With RPBE//r²SCAN+rVV10, we obtain for the etch step (*O)2SiF2 + HF(g) + NH3(g) → (*O)SiF3 + *OH + NH3(g) (HF breaking the Si-O back bond, with NH3 as the proton's relay; once the site has reacted with 1 HF) on α-cristobalite SiO2(101) slab terminated with F at an areal density of 4.9 nm⁻² (1.63 nm² supercell) (remark: r2SCAN+rVV10 missed its lab check on barriers; a barrierless path may exist; a higher saddle may lie on the way; the saddle covers only a later part of the step) an activation barrier (from the adsorbed state) of 0.31 eV, a transition-state energy (relative to the separated reactants) of -0.21 eV and an overall barrier (largest rise from any state to a later one, desorption included) of 0.54 eV.
With RPBE//r²SCAN+rVV10, we obtain for the etch step (*Ge)2(*SiCl)GeCl → the surface without it + GeCl2(g) (GeCl2 leaving, with its neighbour's Cl; once the site has reacted with 1 Cl2) on unpassivated Si0.5Ge0.5(100), p(2×2) buckled-dimer reconstruction (1.22 nm² supercell) (remark: r2SCAN+rVV10 missed its lab check on barriers; for the first to leave a perfect terrace; one random arrangement of the alloy; the products lie above the transition state; the saddle covers only part of the step; the saddle may be that of another motion) an activation barrier of 2.43 eV and an overall barrier (largest rise from any state to a later one, desorption included) of 3.28 eV.
With r²SCAN+rVV10, we obtain for the reaction ZnEt2 → ZnEt* + Et* (dissociative adsorption) on pristine RuO2(110) surface (surface cell area 1.18 nm²) (remark: this method missed its lab check on barriers; a lower path may exist; r2SCAN+rVV10's magnetism here may be an artefact) an activation barrier (from the adsorbed state) of 0.11 eV, a transition-state energy (relative to the separated reactants) of -1.58 eV, a reverse barrier of 0.92 eV and an overall barrier (largest rise from any state to a later one) of 0.11 eV.
With HSE06-D3(BJ)//r²SCAN+rVV10, we obtain for the reaction NH2N(CH3)2(g) → NH2* + N(CH3)2* (dissociative adsorption; NH2 goes to the Sb atom and N(CH3)2 to the Ga atom) at two bonded surface atoms (bare Ga and bare Sb) on clean GaSb(110) surface (surface cell area 1.58 nm²) (remark: r2SCAN+rVV10 missed its lab check on barriers; its electronic state is in doubt) an activation barrier (from the adsorbed state) of 1.85 eV, a transition-state energy (relative to the separated reactants) of 0.44 eV and a reverse barrier of 1.90 eV.
Calculations on the etch step (*Si)2(*SiH)Si• + CH3F(g) → (*Si)2(*SiH)SiF + CH3(g) (the dangling bond taking F from CH3F) on Si(100)-(2×1), with one H on each dimer atom (1.18 nm² cell) with rev-vdW-DF2//r²SCAN+rVV10 (remark: r2SCAN+rVV10 missed its lab check on barriers; semilocal DFT tends to lower or remove radicals' barriers) yield an activation barrier (from the adsorbed state) of 0.66 eV, a transition-state energy (relative to the separated reactants) of 0.44 eV, a reverse barrier (from the adsorbed products) of 1.34 eV and an overall barrier (largest rise from any state to a later one, desorption included) of 0.66 eV.
With rev-vdW-DF2//r²SCAN+rVV10, we obtain for the reaction Al(CH3)3(g) → Al(CH3)2* + CH3* (dissociative adsorption; Al(CH3)2 goes to the In rest atom and CH3 to the In adatom) at an adatom and the nearest rest atom (bare In and bare In) on clean InN(0001) with a 2×2 In-adatom reconstruction (surface cell area 1.30 nm²) (remark: r2SCAN+rVV10 missed its lab check on barriers) an activation barrier (largest rise from a minimum to a saddle) of 0.35 eV, a reverse barrier (from an intermediate) of 0.13 eV and an overall barrier (largest rise from any state to a later one) of 0.36 eV.
With r²SCAN+rVV10, we obtain for the reaction Si2H6(g) → SiH3* + SiH3* (dissociative adsorption; SiH3 goes to the In atom and SiH3 to the P atom) at two top atoms that face each other across a trough (bare In and bare P) on clean InP(110) (1.47 nm² cell) (remark: this method missed its lab check on barriers) an activation barrier (from the adsorbed state) of 0.87 eV, a transition-state energy (relative to the separated reactants) of 0.23 eV, a reverse barrier of 0.87 eV and an overall barrier (largest rise from any state to a later one) of 0.87 eV.
Calculations on the reaction P(SiH3)3(g) → P(SiH3)2* + SiH3* (dissociative adsorption; the two halves go to facing atoms of two dimer rows) at whichever two nearby dimer atoms give the lowest path (bare Ge and bare Ge) on clean Ge(001)-2×1 (2.56 nm² cell) with RPBE//r²SCAN+rVV10 (remark: r2SCAN+rVV10 missed its lab check on barriers) yield an activation barrier (from the adsorbed state) of 0.30 eV, a transition-state energy (relative to the separated reactants) of 0.16 eV and a reverse barrier of 0.51 eV.
Calculations on the reaction O-H* + Si2Cl6 → O-Si(SiCl3)Cl2* + HCl (first ligand exchange; SiCl3 = trichlorosilyl) on a-InGaZnO4 surface, OH coverage 6.9 nm⁻² (surface cell area 1.16 nm²) with rev-vdW-DF2//r²SCAN+rVV10 (remark: r2SCAN+rVV10 missed its lab check on barriers; a barrierless path may exist; a higher saddle may lie on the way; a lower path may exist; a more strongly bound state lies off this path; one patch of a glass that a learned potential made) yield an activation barrier (from the adsorbed state) of 0.66 eV and an overall barrier (largest rise from any state to a later one, desorption included) of 0.66 eV.
Calculations on the etch step SF4(g) → 2 F (each on 1 In) + SF2 (on 1 As) (SF4 breaking its S-F bond) on pristine InAs(110) surface (surface unit cell of 1.57 nm²) with RPBE//r²SCAN+rVV10 (remark: not checked against measurements; the saddle may be that of another motion) yield an activation barrier (from the start of the path) of 0.24 eV, a transition-state energy (relative to the separated reactants) of 0.24 eV and a reverse barrier of 0.97 eV.
Calculations on the etch step (*NH)2(*O)Si(OH) + HF(g) + NH3(g) → (*NH)2SiF(OH) + *OH + NH3(g) (HF breaking the Si-O back bond, with NH3 as the proton's relay) on amorphous Si2N2O surface with 1.7 NH2/nm², 3.4 OH/nm² and 3.4 NH/nm² (Si site, starting coordination 2 O (1.62, 1.66 Å) + 2 N (1.70, 1.73 Å), rupture of the 1.66 Å bond, lateral cell area 1.18 nm²) with RPBE//r²SCAN+rVV10 (remark: r2SCAN+rVV10 missed its lab check on barriers; a higher saddle may lie on the way; a proton is already shared or passed in the adsorbed state; its edge-sharing tetrahedra may be unusually reactive; one patch of a glass that a learned potential made; one site of one small amorphous model; the surface is metastable, as it has a lower form) yield an activation barrier (from the adsorbed state) of 1.63 eV.
With HSE06-D3(BJ)//r²SCAN+rVV10, we obtain for the reaction H(g) + SiH2Cl* → SiH2* + HCl(g) (abstraction by a radical) at a surface C atom on otherwise H-passivated diamond(001)-2×1 (co-adsorbed H on an adjacent C, slab supercell with 1.01 nm² surface area per side) (remark: r2SCAN+rVV10 missed its lab check on barriers) an activation barrier (from the adsorbed state) of 0.66 eV, a transition-state energy (relative to the separated reactants) of 0.63 eV, a reverse barrier (from the adsorbed products) of 0.49 eV and an overall barrier (largest rise from any state to a later one, desorption included) of 0.66 eV.
Calculations on the etch step CH2F2(g) → CH2F (on 1 O) + F (on 2 In) (CH2F2 breaking its C-F bond) on bare bixbyite In2O3(111) (1.78 nm² cell) with rev-vdW-DF2//r²SCAN+rVV10 (remark: not checked against measurements) yield an activation barrier (from the adsorbed state) of 1.58 eV, a transition-state energy (relative to the separated reactants) of 1.03 eV and a reverse barrier of 2.97 eV.
Calculations on the ligand transfer O* + TiF4 → O-TiF3* + F*, which hands F to a top Al atom (originally bonded to 3 O) on clean α-Al2O3(0001) (surface unit cell of 1.37 nm²) with r²SCAN+rVV10 (remark: not checked against measurements; a higher saddle may lie on the way) yield an activation barrier (from the adsorbed state) of 0.14 eV, a transition-state energy (relative to the separated reactants) of -4.42 eV and a reverse barrier of 0.12 eV.
With r²SCAN+rVV10, we obtain for the etch step ClF3(g) → Cl (on 3 Ni) + 3 F (each on 3 Ni) (ClF3 breaking its Cl-F bond) on bare Ni(111) (0.83 nm² cell) (remark: not checked against measurements; no saddle was found) an activation barrier (from the start of the path) of 0.00 eV.
With PBE0-D3(BJ) on r²SCAN+rVV10 geometries, we obtain for the reaction La-O + NH3 → La-NH2 + H-O of one molecule with one La-O bond in amorphous La2Si2O7 (at the bond with the lowest transition state found) (remark: barely checked against measurements; a learned potential made the glass; probably about 0.2 eV too low, to judge by coupled cluster on molecules; the search is unsure in glasses with a metal; the attacked bond doesn't fully break) an activation barrier (from the molecule's lowest state beside the bond) of 1.11 eV.
With RPBE//r²SCAN+rVV10, we obtain for the reaction ZrCp(NMe2)3 → Zr(C5H5)(NMe2)2* + NMe2* (dissociative adsorption) on bare TiN(100) (1.16 nm² cell) (remark: r2SCAN+rVV10 missed its lab check on barriers; a structure isn't fully relaxed; crowded by its periodic images; its electronic state is in doubt) an activation barrier (from the adsorbed state) of 0.85 eV, a transition-state energy (relative to the separated reactants) of 2.29 eV, a reverse barrier of 1.45 eV and an overall barrier (largest rise from any state to a later one) of 2.29 eV.
Calculations on the etch step *WOF2 + *F → WOF3(g) (the W is an adatom, and takes F from the terrace) on W(110) with a terrace F coverage of 0.9 nm⁻² (surface unit cell of 1.13 nm²) with r²SCAN+rVV10 (remark: not checked against measurements; the saddle may be that of another motion) yield an activation barrier of 0.78 eV and a reverse barrier (from the adsorbed products) of 0.41 eV.
With HSE06-D3(BJ)//r²SCAN+rVV10 with a ωB97M-V cluster correction, we obtain for the reaction NH3(g) → NH2* + H* (dissociative adsorption; NH2 goes to the Ge atom and H to the Sn atom) at the two atoms of one dimer (bare Ge and bare Sn) on H/Ge(001)-(2×1), H-covered everywhere but the reaction site (surface cell area 2.56 nm²) (remark: r2SCAN+rVV10 missed its lab check on barriers) an activation barrier (from the adsorbed state) of 1.81 eV, a transition-state energy (relative to the separated reactants) of 0.63 eV and a reverse barrier of 1.47 eV.
With RPBE//r²SCAN+rVV10, we obtain for the reaction Hf(NMe2)3* → Hf(NMe2)2* + NMe2* (further dissociation; following Hf(NMe2)4 → Hf(NMe2)3* + NMe2*; the grafted Hf is bonded to one N of the surface) on bare cubic TaN(100), distorted (surface cell area 1.54 nm²) (remark: not checked against measurements; its electronic state is in doubt; the ideal slab's distortion is peculiar to this cell) an activation barrier of 1.12 eV and a reverse barrier of 0.34 eV.
With rev-vdW-DF2//r²SCAN+rVV10, we obtain for the etch step (*N)3SiF + CH3F(g) → (*N)2SiF2 + *N(CH3) (CH3F breaking the Si-N back bond) on Si3N4 (amorphous, surface F: 4.3 nm⁻², surface NH: 4.3 nm⁻²) (site: Si, initial bonds: F 1.58 Å, N 1.73 Å, N 1.77 Å, N 1.80 Å, bond broken: 1.80 Å, cell area: 1.16 nm²) (remark: r2SCAN+rVV10 missed its lab check on barriers; a lower path may exist; a structure isn't fully relaxed; its edge-sharing tetrahedra may be unusually reactive; one patch of a glass that a learned potential made; one site of one small amorphous model; the surface is metastable, as it has a lower form) an activation barrier (from the adsorbed state) of 2.25 eV, a transition-state energy (relative to the separated reactants) of 1.88 eV, a reverse barrier of 2.89 eV and an overall barrier (largest rise from any state to a later one) of 2.25 eV.
With rev-vdW-DF2//r²SCAN+rVV10, we obtain for the reaction O-AlCl2* + H2O → O-AlCl(OH)* + HCl (co-reactant's ligand exchange; following O-H* + AlCl3 → O-AlCl2* + HCl; the grafted Al is bonded to one O and one OH of the surface) on amorphous HfO2 with 6.7 × 10¹⁴ OH groups/cm² (1.19 nm² surface cell) (remark: r2SCAN+rVV10 missed its lab check on barriers; a lower path may exist; one patch of a glass that a learned potential made; the barrier may be largely the molecule's release from another site) an activation barrier (from the adsorbed state) of 1.07 eV, a transition-state energy (relative to the separated reactants) of 0.21 eV, a reverse barrier (from the adsorbed products) of 0.23 eV and an overall barrier (largest rise from any state to a later one, desorption included) of 1.23 eV.
With PBE0-D3(BJ) on r²SCAN+rVV10 geometries, we obtain for the reaction Sn-O + H2 → Sn-H + H-O of one molecule with one Sn-O bond in amorphous SnO2 (at the bond with the lowest transition state found) (remark: barely checked against measurements; a learned potential made the glass; probably about 0.2 eV too low, to judge by coupled cluster on molecules; the search is unsure in glasses with a metal; reducing the cations instead may be far more favourable; the attacked bond doesn't fully break; the H passes by way of another atom) an activation barrier (from the molecule's lowest state beside the bond) of 0.17 eV.
With HSE06-D3(BJ)//r²SCAN+rVV10, we obtain for the ligand transfer F* + SiCl(CH3)3 → Cl* + SiF(CH3)3, which hands Cl to a top Li atom (originally bonded to 5 F) on (100)-oriented LiF surface (surface unit cell of 1.18 nm²) (remark: r2SCAN+rVV10 missed its lab check on barriers) an activation barrier (from the adsorbed state) of 1.35 eV, a transition-state energy (relative to the separated reactants) of 0.76 eV and a reverse barrier (from the adsorbed products) of 0.59 eV.